First-principles data

1. tetragonal SrTiO3 (space group I4/mcm), Ni on Ti's site, charge -2, spin 1, about C4h symmetry, nucleus: Ni with 6 O at 2.04 Å, part of the defect and with the most spin: r2SCAN on HSE06 geometries (remark: not checked against measurements; some of the distortion may be the host's own) eQV_zz/h for ⁶¹Ni 0.00 MHz